Task: estimate the G0W0@ωB97X-D3(BJ)//ωB97X-D3(BJ) result for gaseous InH3(NH3) (name: amminetrihydridoindium) (remark: not checked against measurements).
Answer: negative of the energy of occupied level 2 relative to vacuum, counted from the highest, degenerate levels grouped 11.9 eV, negative of the energy of occupied level 3 relative to vacuum, counted from the highest, degenerate levels grouped 14.7 eV, negative of the energy of occupied level 4 relative to vacuum, counted from the highest, degenerate levels grouped 18.3 eV, negative of the energy of occupied level 5 relative to vacuum, counted from the highest, degenerate levels grouped 23.4 eV and negative of the energy of occupied level 6 relative to vacuum, counted from the highest, degenerate levels grouped 29.4 eV

Task: estimate the G0W0@ωB97X-D3(BJ)//ωB97X-D3(BJ) result for gaseous AlCl2(OSiH3) (name: dichloro(siloxo)aluminium) (remark: not checked against measurements).
Answer: negative of the energy of occupied level 2 relative to vacuum, counted from the highest, degenerate levels grouped 12.0 eV, negative of the energy of occupied level 3 relative to vacuum, counted from the highest, degenerate levels grouped 12.4 eV, negative of the energy of occupied level 4 relative to vacuum, counted from the highest, degenerate levels grouped 12.8 eV, negative of the energy of occupied level 5 relative to vacuum, counted from the highest, degenerate levels grouped 12.9 eV, negative of the energy of occupied level 6 relative to vacuum, counted from the highest, degenerate levels grouped 13.6 eV and negative of the energy of occupied level 7 relative to vacuum, counted from the highest, degenerate levels grouped 14.4 eV